{"compound": "F-43m SiGe(110) on P-4m2 HgCdTe2(100) [zincblende (110)]", "method": "r2SCAN+rVV10", "work of separation per unit area [J/m²]": 1.22, "shortest interatomic distance across the interface [Å]": 2.48}
{"compound": "AlAs (110) [F-43m]/AlGaAs2 (100) [P-4m2] [zincblende (110)] heterojunction", "method": "HSE", "remark": "not checked against measurements", "hole barrier from AlAs into AlGaAs2 [eV]": -0.26, "electron barrier from AlGaAs2 into AlAs [eV]": -0.04}
{"compound": "largely disordered PbTi on amorphous ZrO2 with 2 O/nm² between them", "method": "r2SCAN with HSE06 band edges", "remark": "a learned potential made the glass; doubtful", "Schottky barrier to the valence band [eV]": 4.078}
{"compound": "film of Pt (111) on HfGeO4 (112)", "method": "r2SCAN+rVV10 with HSE06 band edges", "Schottky barrier to the conduction band [eV]": 3.28}
{"compound": "WSi2(110)/Si(111) junction with Pd replacing W at the interface", "system": "1.95×10¹⁴ cm⁻²", "method": "HSE", "remark": "another sort of site lies lower; the contact is strongly strained; an idealized interface; the same calculation in r2SCAN failed its lab check", "energy difference ΔE for Si-site substitution in the first WSi2 atomic layer, measured from the main interface site [eV]": -1.30, "dopant energy on the W lattice site in the second WSi2 atomic layer from the interface, relative to the primary interface site [eV]": 0.00, "energy for W-site substitution in the WSi2 interior with respect to the main interfacial site [eV]": 1.28}
{"compound": "TiSi(101)/Si(001) junction with Pd replacing Ti at the interface", "system": "0.84×10¹⁴ cm⁻²", "method": "r²SCAN", "remark": "another sort of site lies lower; an idealized interface; this method failed its lab check", "E(solute at interface) − E(solute in bulk TiSi) [eV]": -0.29, "n-SBH shift relative to the undoped interface [eV]": 0.00}
{"compound": "Pm-3m MgPd(111) on Fm-3m PtIn2(111)", "method": "r2SCAN+rVV10", "work of separation per unit area [J/m²]": 3.11, "shortest interatomic distance across the interface [Å]": 2.75, "V_CPD [eV]": 0.13}
{"compound": "ZrVSi/4H-SiC (000-1)", "method": "r²SCAN", "interfacial energy [J/m²]": 1.78}
{"compound": "a-LaSmO3/GaN", "method": "r2SCAN with hybrid band edges", "remark": "a learned potential made the glass; this method failed a lab check: barrier for electrons; 4f levels left out", "conduction band discontinuity (LaSmO3 relative to GaN) [eV]": 1.788}
{"compound": "P21 HfZrO4(001) [ferroelectric hafnia (100)] on R-3m Ge4As2Te7(0001)", "method": "r2SCAN+rVV10 with HSE06 band edges", "hole barrier from HfZrO4 into Ge4As2Te7 [eV]": -4.21, "electron barrier from Ge4As2Te7 into HfZrO4 [eV]": 1.35}
{"compound": "film of Pt (111) on Sr-terminated SrZrO3 (101)", "method": "r2SCAN+rVV10", "interface spacing [Å]": 2.47}
{"compound": "ZrRh3 (111) [Pm-3m] grown on FePt (101) [P4/mmm]", "method": "r2SCAN+rVV10", "work of separation per unit area [J/m²]": 4.63, "shortest interatomic distance across the interface [Å]": 2.60, "V_CPD [eV]": -0.20}
{"compound": "NbRh3/CdTe (001)", "method": "r²SCAN", "interfacial energy [J/m²]": 1.11}
{"compound": "Pd4S (100) [P-42_1c] contact to CaPtF6 (01-12) [R-3]", "method": "r2SCAN+rVV10 with HSE06 band edges", "remark": "this method failed a lab check: a barrier's change between two metals on one substrate", "Schottky barrier to the conduction band [eV]": 0.87, "Schottky barrier to the valence band [eV]": 3.78}
{"compound": "P6/mmm NbAu2(11-20) on I4/mmm BaO2(001)", "method": "r2SCAN+rVV10", "shortest interatomic distance across the interface [Å]": 1.99, "potential step due to the interface dipole [eV]": 0.41}
{"compound": "Sb2S3 (100) [Pnma]/BaO (100) [Fm-3m] heterojunction", "method": "r2SCAN+rVV10 with HSE06 band edges", "hole barrier from Sb2S3 into BaO [eV]": -0.87, "electron barrier from BaO into Sb2S3 [eV]": -2.31}
{"compound": "Fm-3m Au(100) on Fd-3m Ge(100)", "method": "r2SCAN+rVV10 with HSE06 band edges", "remark": "this method failed a lab check: a barrier's change between two metals on one substrate", "Schottky barrier to the conduction band [eV]": 0.64, "Schottky barrier to the valence band [eV]": 0.03, "experimental value": "Au on Ge: Schottky barrier for electrons 0.59 eV (300 K), Schottky barrier for holes 0.07 eV (interface Fermi level relative to valence-band maximum)"}
{"compound": "film of Ir (111) on MgO (001)", "method": "r2SCAN+rVV10", "interface spacing [Å]": 2.62}
{"compound": "Cl as an interstitial at the interface of Ge on Si(001)", "system": "1.69×10¹⁴ per cm²", "method": "r²SCAN", "remark": "another sort of site lies lower", "energy change on moving the impurity from bulk silicon to the interface [eV]": -0.04}
{"compound": "VPd2/AlN (10-10)", "method": "r²SCAN", "interfacial energy [J/m²]": 2.36}
{"compound": "Mo0.5W0.5Te2 on HfSeS", "method": "r2SCAN+rVV10", "interlayer binding energy per unit area [meV/Å^2]": 15.48, "interlayer separation [Å]": 3.598, "interface dipole barrier [eV]": -0.12}
{"compound": "GaAs/GaAs0.75Sb0.25 on GaAs(110)", "method": "HSE06 + spin-orbit coupling", "electron barrier from GaAs into GaAs0.75Sb0.25 [eV]": 0.060, "hole barrier from GaAs into GaAs0.75Sb0.25 [eV]": -0.405, "theoretical Eg(GaAs) [eV]": 1.304, "theoretical Eg(GaAs0.75Sb0.25) [eV]": 0.959}
{"compound": "film of Pd (001) on bixbyite-structured In2O3 (110)", "method": "r2SCAN+rVV10", "interface spacing [Å]": 2.03}
{"compound": "C2/c Lu2SiO5(11-1) on Cmcm SnSe(111)", "method": "r2SCAN+rVV10", "work of separation per unit area [J/m²]": 1.01, "shortest interatomic distance across the interface [Å]": 2.20, "potential step due to the interface dipole [eV]": -1.03}